r²SCAN + T-matrix and Boltzmann transport run on 4H-SiC, gold atom occupying a carbon lattice site (AuC), 4H polytype, C(h) site, q = +1, no phonon-carrier scattering, directionally averaged (remark: this method missed its lab check on dopants that give free carriers; the defect's scattering is probably a little low) finished: phonon thermal conductivity at 300 K and a defect density of 1 × 10¹⁷ cm⁻³ = 424 W/(m K), lattice thermal conductivity at 300 K for a defect concentration of 1 × 10¹⁸ cm⁻³ = 388 W/(m K), phonon contribution to the thermal conductivity at 300 K with 1 × 10¹⁹ defects per cm³ = 248 W/(m K), 300 K lattice thermal conductivity at a defect density of 1E20 cm-3 = 78.7 W/(m K)
r²SCAN + T-matrix and Boltzmann transport run on zinc-blende GaAs [F-43m], Si on As's site, charge -1, no free-carrier scattering, 1e20 defects/cm³ (remark: this method missed its lab check on dopants that give free carriers) finished: phonon thermal conductivity at 300 K with the defect's mass mismatch but unchanged force constants = 38.1 W/(m K)
HSE06 (partly with r²SCAN force constants) + T-matrix and Boltzmann transport run on ZnInGaO4 [R3m], Li on Zn's site, ordered model, charge -1, no free-carrier scattering, 1e20 defects/cm³, averaged over directions (remark: the same calculation in r2SCAN missed its lab check on dopants that give free carriers; the real, disordered material conducts heat much less well) finished: phonon thermal conductivity at 300 K with the defect's mass mismatch but unchanged force constants = 23.8 W/(m K)
PBEsol (partly with r²SCAN force constants) + T-matrix and Boltzmann transport run on BN [No. 216], carbon atom occupying a boron lattice site (CB), N_defect = 1e20 cm^-3, charge state +1, free-carrier scattering omitted (remark: the same calculation in r2SCAN missed its lab check on dopants that give free carriers; the defect's scattering is probably a little low) finished: κph at 300 K for a 20 nm phonon-boundary scattering length = 67.9 W/(m K), κph at 300 K for a 100 nm phonon-boundary scattering length = 214 W/(m K), κph at 300 K for a 1000 nm phonon-boundary scattering length = 528 W/(m K)
r²SCAN + T-matrix and Boltzmann transport run on wurtzite AlN, arsenic atom occupying an aluminum lattice site (AsAl), +2 charge state, 1 × 10²⁰ defects per cm³, excluding scattering by free carriers, isotropic average (remark: this method missed its lab check on dopants that give free carriers) finished: phonon thermal conductivity at 300 K with the defect's mass mismatch but unchanged force constants = 184 W/(m K)
PBEsol (partly with r²SCAN force constants) + T-matrix and Boltzmann transport run on corundum (Al2O3), phosphorus atom occupying an aluminum lattice site (PAl), off-site P, q = -2, direction-averaged, carrier scattering not included (remark: the same calculation in r2SCAN missed its lab check on dopants that give free carriers; the defect's scattering is probably a little low) finished: phonon thermal conductivity at 300 K and a defect density of 1 × 10¹⁷ cm⁻³ = 36.4 W/(m K), lattice thermal conductivity at 300 K for a defect concentration of 1 × 10¹⁸ cm⁻³ = 36.2 W/(m K), phonon contribution to the thermal conductivity at 300 K with 1 × 10¹⁹ defects per cm³ = 34.5 W/(m K), 300 K lattice thermal conductivity at a defect density of 1E20 cm-3 = 25.5 W/(m K), κph (T = 300 K, n_def = 1 × 10²¹ cm⁻³) = 12.2 W/(m K)
PBEsol (partly with r²SCAN force constants) + T-matrix and Boltzmann transport run on α-GaN, iron atom occupying a gallium lattice site (FeGa), defect density 1e20 cm-3, +1 charge state, 4 unpaired spins, electron-phonon scattering not included (remark: the same calculation in r2SCAN missed its lab check on dopants that give free carriers; the defect's scattering is probably a little low; leaves out scattering by the defect's spin or reorientation; from a small supercell, whose images affect the defect strongly; sensitive to a small gap between the defect's levels) finished: lattice thermal conductivity perpendicular to the c axis at 300 K = 115 W/(m K), κL ∥ c at 300 K = 103 W/(m K)
r²SCAN + T-matrix and Boltzmann transport run on bixbyite In2O3, interstitial iron atom (Fe_i), defect density 1e20 cm-3, +3 charge state, 5 unpaired spins, electron-phonon scattering not included (remark: this method missed its lab check on dopants that give free carriers; the defect's scattering is probably a little low; leaves out scattering by the defect's spin or reorientation) finished: κph at 300 K for a 20 nm phonon-boundary scattering length = 2.84 W/(m K), κph at 300 K for a 100 nm phonon-boundary scattering length = 3.78 W/(m K), κph at 300 K for a 1000 nm phonon-boundary scattering length = 5.15 W/(m K)
PBEsol (partly with r²SCAN force constants) + T-matrix and Boltzmann transport run on α-Ga2O3 [R-3c], vacancy on Ga's site, charge -3, no free-carrier scattering, averaged over directions (remark: the same calculation in r2SCAN missed its lab check on dopants that give free carriers; the defect's scattering is probably a little low; the change in the bonds probably reaches beyond the atoms calculated; a lower structure may have been missed; this charge state may not be the stable one) finished: phonon thermal conductivity at 300 K and a defect density of 1 × 10¹⁷ cm⁻³ = 15.2 W/(m K), lattice thermal conductivity at 300 K for a defect concentration of 1 × 10¹⁸ cm⁻³ = 15.2 W/(m K), phonon contribution to the thermal conductivity at 300 K with 1 × 10¹⁹ defects per cm³ = 14.8 W/(m K), 300 K lattice thermal conductivity at a defect density of 1E20 cm-3 = 12.4 W/(m K), κph (T = 300 K, n_def = 1 × 10²¹ cm⁻³) = 6.78 W/(m K)
HSE06 (partly with r²SCAN force constants) + T-matrix and Boltzmann transport run on zinc-blende InP [F-43m], interstitial H, charge -1, no free-carrier scattering, 1e20 defects/cm³ (remark: the same calculation in r2SCAN missed its lab check on dopants that give free carriers; the defect's scattering is probably a little low; rough, as an atom is too loosely held to be harmonic; rough, as it relaxed to another structure than r2SCAN's; that move may be an artifact of one k-point) finished: κ_lat at 300 K with defect-induced IFC changes alone (defect mass set to zero) = 20.8 W/(m K)
r²SCAN + T-matrix and Boltzmann transport run on C [No. 227], lanthanum on a lattice site (LaC), defect charge +1, carrier-phonon scattering not included (remark: this method missed its lab check on dopants that give free carriers; rough, as it's largely extrapolated to long waves) finished: κph (T = 300 K, n_def = 1 × 10²¹ cm⁻³) = 88.5 W/(m K)
PBEsol (partly with r²SCAN force constants) + T-matrix and Boltzmann transport run on diamond cubic Si [Fd-3m], interstitial Ti, charge +1, 3 unpaired electrons, no free-carrier scattering, 1e20 defects/cm³ (remark: the same calculation in r2SCAN missed its lab check on dopants that give free carriers; leaves out scattering by the defect's spin or reorientation) finished: κ_lat at 300 K with defect-induced IFC changes alone (defect mass set to zero) = 97.0 W/(m K)
PBEsol (partly with r²SCAN force constants) + T-matrix and Boltzmann transport run on beta-Si3N4, phosphorus atom occupying a nitrogen lattice site (PN), 6h N site, charge +1, 1 unpaired electron, no free-carrier scattering, 1e20 defects/cm³, averaged over directions (remark: the same calculation in r2SCAN missed its lab check on dopants that give free carriers; the defect's scattering is probably a little low; leaves out scattering by the defect's spin or reorientation; this method makes the pure crystal's conductivity far too high; rough, as an atom is too loosely held to be harmonic) finished: κph at 300 K for a 20 nm phonon-boundary scattering length = 16.7 W/(m K), κph at 300 K for a 100 nm phonon-boundary scattering length = 30.1 W/(m K), κph at 300 K for a 1000 nm phonon-boundary scattering length = 44.7 W/(m K)
HSE06 (partly with r²SCAN force constants) + T-matrix and Boltzmann transport run on zincblende InAs, magnesium atom occupying an indium lattice site (MgIn), N_defect = 1e20 cm^-3, charge state -1, free-carrier scattering omitted (remark: the same calculation in r2SCAN missed its lab check on dopants that give free carriers; the defect's scattering is probably a little low; the change in the bonds probably reaches beyond the atoms calculated) finished: lattice thermal conductivity at 300 K with defect scattering from force-constant changes only = 22.4 W/(m K)